| Compound | Space group | Theory | ε′(633 nm) | Imaginary dielectric function ε2(633 nm) |
|---|---|---|---|---|
| SrRh2P4 | I4/mmm | r2SCAN | 4.1 | 11 |
| Y2RuGa4Ge2 | I4/mmm, #139 | r2SCAN | 5.4 | 18 |
| Ca2Cu4Ga3Ge | P-4m2, #115 | r2SCAN | -17 | 14 |
| In8IrO8 | Fm-3m, #225 | r2SCAN | 4.4 | 1.7 |
| YMn4Ga4Al4 | I4/mmm | r2SCAN | 1.5 | 15 |
| Nb3C2 | Fddd, #70 | r2SCAN | 5.3 | 23 |
| Ca3Mg3Zn2 | P-62m, #189 | r2SCAN | -15 | 8.1 |
| Sc6MgPd5 | Immm, #71 | r2SCAN | -4.0 | 7.5 |